- VPd3, (111) film, about 11 Å thick: HSE06 computed band gap E_g 0.00 eV